Crystal	Symmetry	Method	Result
In5NiMg	P4/mmm, #123	r²SCAN	resistivity × MFP, worst axis 10.6 ×10⁻¹⁶ Ω m²
Zn2Pd3Zr	P-3m1, #164	r²SCAN	formation enthalpy -0.6 eV atom⁻¹